Crystal, Symmetry, System, Method, Isomer shift at Sb nuclei (InSb standard) [mm/s], Signed quadrupole coupling constant (QCC) of Sb [mm/s], Main component V_zz of the EFG tensor at Sb [×10²¹ V/m²], Sb-site field-gradient asymmetry parameter
RbK₂Cu₃Sb₂, R3̄m, antimony-121 Mössbauer spectra, r²SCAN+rVV10, 1.35, -0.69, 1.58, 0.00
MgZrPd₂Sb₂, I4̄2d, antimony-121 Mössbauer spectra, DFT (r2SCAN), 1.88, 3.46, -7.88, 0.78
Ba4SbSe2, I41/amd, 121Sb Mössbauer spectrum, r²SCAN+rVV10, 1.13, -0.95, 2.18, 0.00
Sr2AgSb, Amm2, 121Sb Mössbauer spectrum, r²SCAN+rVV10, 1.24, 5.27, -12.0, 0.13
Y2RhSb, Amm2, 121Sb Mössbauer spectrum, DFT (r2SCAN), 1.88, 3.50, -7.98, 0.02
Ni₉SiSb₂, P4/mmm, antimony-121 Mössbauer spectra, DFT (r2SCAN), 2.94, -1.19, 2.71, 0.00
Hf₆MoSb₂, P6̄2m, antimony-121 Mössbauer spectra, DFT (r2SCAN), 2.33, 0.63, -1.43, 0.00
Rb₃Sr₂SbO₆, C2/m, antimony-121 Mössbauer spectra, DFT (r2SCAN), 7.26, -0.65, 1.49, 0.35
CsMnSb, P4/nmm, 121Sb Mössbauer spectrum, r²SCAN+rVV10, 1.30, 0.49, -1.12, 0.00
Ti₂FeCoSb₂, P4̄m2, antimony-121 Mössbauer spectra, DFT (r2SCAN), 2.90, 1.18, -2.69, 0.51
Pd8SnSb2, C2/m, 121Sb Mössbauer spectrum, DFT (r2SCAN), 1.34, 3.22, -7.34, 0.73
LaAcNi₂Sb₂, P3̄m1, antimony-121 Mössbauer spectra, DFT (r2SCAN), 2.13, 2.04, -4.64, 0.00
Ni₂PtSb, P4/mmm, antimony-121 Mössbauer spectra, DFT (r2SCAN), 2.35, 1.11, -2.52, 0.20
NpSb, P4/mmm, 121Sb Mössbauer spectrum, r²SCAN+rVV10, 0.43, -9.85, 22.5, 0.10
Pd₈AuSb₂, C2/m, antimony-121 Mössbauer spectra, DFT (r2SCAN), 1.13, 3.87, -8.82, 0.85
NaAg₂SbS₄, I4̄2m, antimony-121 Mössbauer spectra, r²SCAN+rVV10, 1.95, -0.87, 1.98, 0.00